tetragonal Co3Al2 in P4/mmm, tetragonal was studied in PBEsol (remark: doubtful), where its density of states within about 0.2 eV of the Fermi level equals 0.678 states/eV per atom and its spin polarisation near the Fermi level equals -28.65 %.

orthorhombic MgCd2Te3 in C222, orthorhombic (C222-type order, 27% pairs of dissimilar atoms) was studied in PET-MAD-S 1.6 (machine-learned potential), where its formation energy equals -0.6 eV/atom.